Calculated properties

Formula & Symmetry & Theory & Formation enthalpy [eV per atom] \\
\hline
K2MgCl4 & I4/mmm, #139 & r2SCAN+rVV10 & -2.28 \\